Calculated properties

At the r2SCAN-D4//ωB97X-D3(BJ) level, the product complex for the gas-phase protonolysis reaction Ta(CH$_{3}$O)$_{3}$(OH)$_{2}$ + H$_{2}$O → Ta(CH$_{3}$O)$_{2}$(OH)$_{3}$ + CH$_{3}$OH (spin singlet) (remark: not checked against measurements) shows an enthalpy minus the summed enthalpies of the isolated reactants, all at 298 K of -39.7 kJ mol⁻¹.
According to PBE0-D3(BJ)//ωB97X-D3(BJ) (ωB97X-V for some structures), the complex of MoO$_{2}$(C$_{2}$H$_{5}$)$_{2}$ with Zn(C$_{2}$H$_{5}$)Br formed when MoO$_{2}$(C$_{2}$H$_{5}$)Br and Zn(C$_{2}$H$_{5}$)$_{2}$ exchange ligands in the gas phase (spin singlet) (remark: not checked against measurements) has an enthalpy minus the summed enthalpies of the isolated reactants, all at 298 K of -110.5 kJ mol⁻¹.
At the r2SCAN-D4//ωB97X-D3(BJ) level, the reactant complex of the gas-phase reaction Mo(MeCp)(CO)(NO) + Si(CH3)(OSiH3)3 → Mo(Si(OSiH3)3)(MeCp)(CH3)(CO)(NO) (singlet; second reactant: a molecular model of a methyl; surface modeled: a low-k organosilicate) (remark: not checked against measurements) shows an enthalpy minus the summed enthalpies of the isolated reactants, all at 298 K of -169.9 kJ mol⁻¹.
According to ωB97M-V//ωB97X-D3(BJ), the exit-channel complex of the gas-phase protolysis Sc(N(CH$_{3}$)$_{2}$)3 + HI ⟶ Sc(N(CH$_{3}$)$_{2}$)2I + HN(CH$_{3}$)$_{2}$ (spin singlet) (remark: not checked against measurements) has an enthalpy minus the summed enthalpies of the isolated reactants, all at 298 K of -259.6 kJ mol⁻¹.
At the r2SCAN-D4//ωB97X-D3(BJ) level, the reactant complex of the gas-phase abstraction Ni(dmap)2 + CH3 → Ni(CH3N(CH3)CHCH(CH3)O)(dmap) + CH4 (doublet; dmap: 1-dimethylamino-2-propoxide) (remark: not checked against measurements) shows an enthalpy minus the summed enthalpies of the isolated reactants, all at 298 K of -9.5 kJ mol⁻¹.
According to PBE0-D3(BJ)//ωB97X-D3(BJ), the gas-phase adduct of Ta(CH$_{3}$)(NH$_{2}$)$_{2}$Cl$_{2}$ with NH$_{3}$ preceding protonolysis to Ta(NH$_{2}$)$_{3}$Cl$_{2}$ and CH$_{4}$ (spin singlet) (remark: not checked against measurements) has an enthalpy minus the summed enthalpies of the isolated reactants, all at 298 K of -81.4 kJ mol⁻¹.
According to r2SCAN-D4//ωB97X-D3(BJ), the product complex of the gas-phase ligand exchange Ta(CH3O)5 + Zn(C2H5)2 → Ta(C2H5)(CH3O)4 + Zn(C2H5)(CH3O) (singlet) (remark: not checked against measurements) has an enthalpy minus the summed enthalpies of the isolated reactants, all at 298 K of -68.2 kJ mol⁻¹.
At the PBE0-D3(BJ)//ωB97X-D3(BJ) level, the product complex of the gas-phase abstraction Cu(P(CH3)3)Cp + O → Cu(P(CH2)(CH3)2)Cp + OH (on the triplet surface) (remark: not checked against measurements) shows an enthalpy minus the summed enthalpies of the isolated reactants, all at 298 K of -177.5 kJ mol⁻¹.
According to PW6B95-D3(BJ)//ωB97X-D3(BJ), the product complex of the gas-phase protolysis ScCp2Cl + HI → ScCp2I + HCl (spin singlet) (remark: not checked against measurements) has an enthalpy minus the summed enthalpies of the isolated reactants, all at 298 K of -43.8 kJ mol⁻¹.
At the PBE0-D3(BJ)//ωB97X-D3(BJ) level, the product adduct Sn(N(CH$_{3}$)$_{2}$)Cl$_{3}$···Al(N(CH$_{3}$)$_{2}$)2Cl of the gas-phase ligand exchange between SnCl$_{4}$ and Al(N(CH$_{3}$)$_{2}$)3 (spin singlet) (remark: not checked against measurements) shows an enthalpy minus the summed enthalpies of the isolated reactants, all at 298 K of -197.6 kJ mol⁻¹.
At the ωB97M-V//ωB97X-D3(BJ) level, an intermediate of the gas-phase reaction Mo(N(CH3)2)4 + cyclo[NHSiH2NHSiH2] → Mo(NHSiH2NHSiH2N(CH3)2)(N(CH3)2)3 (singlet, with both the old and the new bonds; second reactant: a molecular model of a silazane ring of two Si; surface modeled: silicon nitride) (remark: not checked against measurements; a structure keeps a stray imaginary mode) shows an enthalpy minus the summed enthalpies of the isolated reactants, all at 298 K of -45.4 kJ mol⁻¹.
According to r2SCAN-D4//ωB97X-D3(BJ), the reactant complex of the gas-phase insertion Ni(tmeda)Cl2 + SiCl2 → Ni(SiCl3)(tmeda)Cl (triplet; tmeda: tetramethylethylenediamine) (remark: not checked against measurements) has an enthalpy minus the summed enthalpies of the isolated reactants, all at 298 K of -116.3 kJ mol⁻¹.